When a free-standing (010) film of 3 cation layers cut from polar orthorhombic (Pca21) ZrO2 (polar axis c, bare) is calculated with r²SCAN+rVV10 (remark: not checked against measurements; it may have no barrier to the lower form; only metastable; the k-mesh can miss a band edge), the electron affinity (from the bulk band edge, face with the higher vacuum level) is 3.41 eV and the electron affinity (from the bulk band edge, face with the lower vacuum level) is 3.09 eV. When a free-standing (-111) film of 5 cation layers cut from monoclinic (P21/c) Hf0.5Zr0.5O2 (Hf and Zr in alternate planes, with 1 NH3 taken up on each face per 44 Å² cell) is calculated with r²SCAN+rVV10 (remark: not checked against measurements; sensitive to the arrangement of H; the k-mesh can miss a band edge), the electron affinity (from the bulk band edge, mean of both faces) is 1.42 eV. When a vacuum-separated HfO$_{2}$ (010) slab containing 6 cation planes and constructed from the non-centrosymmetric orthorhombic structure (space group Pca2_1) (c-axis polarization, 4 H$_{2}$O added to each side of the slab, in-plane cell area 26 Å²) is calculated with one-shot HSE06 on r²SCAN+rVV10 orbitals and geometries (remark: not checked against measurements; some molecules are loosely bound and turn easily; sensitive to the arrangement of H; the k-mesh can miss a band edge), the electron affinity (from the bulk band edge, mean of both faces) is 2.33 eV. We ran r²SCAN+rVV10 on a freestanding (100)-oriented film of SnO$_{2}$ in the α-PbO$_{2}$ structure (Pbcn, 6 cation layers thick) (indexed with a = 4.7 Å, b = 5.7 Å, c = 5.2 Å, no adsorbates) (remark: not checked against measurements; the k-mesh can miss a band edge) and found that its electron affinity (from the bulk band edge, mean of both faces) is 6.83 eV. When a free-standing (01-11) film of 6 cation layers cut from hexagonal (P-3m1) La2O3 (clean surfaces, biaxial strain ε = -2%, indices of the 3.9 × 3.9 × 6.1 Å bulk cell) is calculated with r²SCAN+rVV10 (remark: not checked against measurements; the k-mesh can miss a band edge), the electron affinity (from the bulk band edge, mean of both faces) is 1.23 eV. When a free-standing α-Al$_{2}$O$_{3}$(11-20) thin film (corundum, R-3c, 6 cation layers) (indexed with a = 4.8 Å, b = 4.8 Å, c = 13.0 Å, 1 × (O → 2 F) per 36 Å² surface cell on each side) is calculated with r²SCAN+rVV10 (remark: not checked against measurements; the k-mesh can miss a band edge), the electron affinity (from the bulk band edge, mean of both faces) is 1.41 eV. When a free-standing (001) film of 7 cation layers cut from brookite (Pbca) TiO2 (indexed on a 9.2 × 5.4 × 5.1 Å cell, bare) is calculated with r²SCAN+rVV10 (remark: not checked against measurements; the k-mesh can miss a band edge), the electron affinity (from the bulk band edge, mean of both faces) is 4.76 eV. We ran one-shot HSE06 on r²SCAN+rVV10 orbitals and geometries on a β-Ga$_{2}$O$_{3}$ film (C2/m phase, (-201) orientation, free-standing, 6 cation layers) (indexed on a 12.2 × 3.0 × 5.8 Å cell, 2×1 cell, with 1 × (3 O replaced by 2 N) on each face per 45 Å² cell) (remark: not checked against measurements; the k-mesh can miss a band edge) and found that its electron affinity (from the bulk band edge, mean of both faces) is 4.27 eV.